Computed values

With DFT (LDA), we obtain for a C40 VSi₂(0001) slab [P6₄22, hexagonal] (6.4 Å thick) an average DOS within approximately ±0.2 eV of the Fermi level of 1.084 states/eV per atom, a near-EF spin polarization of -3.61 % and a highest spin magnetic moment among all atomic sites of 0.360 μB.